Simulation summary

- LaTiO3 [R-3c]: r²SCAN+U density 6.22 g/cm³, energy above competing phases 11 meV/atom
- PbTiO2 [C2/m]: r²SCAN+U+rVV10 density 7.27 g/cm³, energy above competing phases 50 meV/atom, states at Fermi level 0.18 per eV per atom
- MoMn3C [P-4m2]: r2SCAN meta-GGA density 7.62 g/cm³, energy above competing phases 242 meV/atom, cohesive energy 4.42 eV/atom, states at Fermi level 0.44 per eV per atom
- Ta2SiO7 [C2]: r²SCAN+rVV10 density 6.96 g/cm³, energy above competing phases 36 meV/atom, cohesive energy 7.22 eV/atom
- BiV3O6 [Pna21]: r²SCAN+U+rVV10 density 6.47 g/cm³, energy above competing phases 82 meV/atom
- Hf4TiC5 [I4/m]: r2SCAN meta-GGA density 11.31 g/cm³, energy above competing phases 34 meV/atom, cohesive energy 7.85 eV/atom, states at Fermi level 0.12 per eV per atom
- Co3In [Pm-3m]: r2SCAN meta-GGA density 9.06 g/cm³, energy above competing phases 211 meV/atom, cohesive energy 3.94 eV/atom, states at Fermi level 0.41 per eV per atom
- LaVO4 [I41/a]: r2SCAN meta-GGA density 5.22 g/cm³, cohesive energy 6.60 eV/atom